Calculated properties

r²SCAN+rVV10 predicts that Rb3YAc2S6 (space group C2/m, monoclinic) has an electron mass (along b) of 0.55 m_e, an electron mass (at 14° from the normal to the bc plane) of 0.58 m_e and an electron mass (at 14° from c) of 0.69 m_e.
r²SCAN gives La2RuZn6 (space group C2/m) an elastic constant (C46) of 8.9 GPa.